Calculated properties

A Mg atom occupying a B lattice site (MgB) in h-BN (at the measured lattice, charge +1, spin 1, about C3v symmetry, nucleus: B with 3 N at 1.44 to 1.45 Å, 3.43 Å from the atom with the most spin, mean of 3 alike) was studied in DD-PBE0 on HSE06 geometries, where its isotropic ¹¹B hyperfine coupling a equals 0.02 MHz, its axial ¹¹B hyperfine coupling b (A∥ = a + 2b) equals 0.31 MHz, its quadrupole coupling eQVzz/h of ¹¹B equals 3.74 MHz and its net spin on the atom (in its Voronoi cell) equals 0.000 electrons.
Within HSE06, the Al-B pair (AlSi–BSi) in beta-SiC (3C polytype, charge -1, spin 1/2, about Cs symmetry, nucleus: B with 4 C at 1.69 to 1.86 Å, part of the defect, 1.69 Å from the atom with the most spin) (remark: in a test radical the isotropic part was over 25% off the all-electron value) is found to have an isotropic ¹¹B hyperfine coupling a of -20.8 MHz and an axial ¹¹B hyperfine coupling b (A∥ = a + 2b) of 2.24 MHz.